Computed values

| formula | system | method | remark | result |
|---|---|---|---|---|
| Langmuir–Hinshelwood step HCOOH* + Cl* → HCOO* + HCl* on the (111) surface of Ir precovered with 7.8 Cl per nm² | 1.03 nm² of surface per periodic cell | harmonic transition-state theory on r²SCAN+rVV10//rev-vdW-DF2 | the same calculation in rev-vdW-DF2 missed its lab check on clean surfaces' barriers; the search may have missed a lower arrangement of the layer | base-10 logarithm of the per-site forward rate constant in s⁻¹ at 200 °C and unit coverages 5.4; base-10 logarithm of the per-site forward rate constant in s⁻¹ at 300 °C and unit coverages 6.1; base-10 logarithm of the per-site forward rate constant in s⁻¹ at 400 °C and unit coverages 6.6; log10 of the backward rate constant in site⁻¹ s⁻¹ at 300 °C and unit coverages 7.3 |
| reaction Ru(dmpd)2* → Ru(CH3C(CH2)CHC(CH2)CH2)(dmpd)* + H* on Ru(10-15) precovered with 5.9 NH per nm² | 1.69 nm² cell, dmpd: 2,4-dimethylpentadienyl | harmonic transition-state theory on optB88-vdW//rev-vdW-DF2 | the same calculation in rev-vdW-DF2 missed its lab check on clean surfaces' barriers; the layer rearranges into a higher form than its reference, and a lower one may exist; the search may have missed a lower arrangement of the layer; may be too fast, as any rise to the separated fragments isn't counted | log10(kf/s⁻¹) at 200 °C 7.6; log10(kf/s⁻¹) at 300 °C 8.5; log10(kf/s⁻¹) at 400 °C 9.2; decadic logarithm of the reactive sticking coefficient at 300 °C in the absence of blocking by the layer 0.0 |
| Al(CH3)Cl* → Al(CH3)* + Cl* on the Al-terminated NiAl(100) surface | - | harmonic transition-state theory on RPBE//rev-vdW-DF2 | - | log10(kf/s⁻¹) at 200 °C 12.2; log10(kf/s⁻¹) at 300 °C 12.3; log10(kf/s⁻¹) at 400 °C 12.4; log10 of the backward rate constant in site⁻¹ s⁻¹ at 300 °C and unit coverages 6.3 |
| CH3C(CH2)O(ads) → CH2C(CH2)O(ads) + H(ads) on the Pt(111) surface | - | harmonic transition-state theory on rev-vdW-DF2 | this method missed its lab check on barriers | log10(kf/s⁻¹) at 200 °C 5.8; log10(kf/s⁻¹) at 300 °C 6.9; log10(kf/s⁻¹) at 400 °C 7.7; log10 of the backward rate constant in site⁻¹ s⁻¹ at 300 °C and unit coverages 4.8 |